Q: What does PBE0 give for the point defect Zn_Al (site 2 of 4) in Al4Se3S (P3m1, #156) (substitution level 1/16)?
A: The theoretical electronic gap between occupied and empty levels is 0.000 eV.

Q: What does HSE06@PBE give for the point defect Va_Ge^× in Ge2N2O (Cmc2_1, #36) (supercell size: 30 atoms)?
A: The theoretical electronic gap between occupied and empty levels is 1.800 eV, the net spin magnetisation per cell is 4 μ_B and the max. atomic spin moment ms is 0.436 μ_B.